First-principles data

With r2SCAN+U, we obtain for KTiF4 (Cmcm) an atomic volume of 16 Å³/atom.